Computed values

r²SCAN+SOC run on GaZrSc₂ [P4/mmm] finished: density of states within about 0.2 eV of the Fermi level = 0.868 states/eV per atom, mean Fermi velocity = 2.977 10⁵ m/s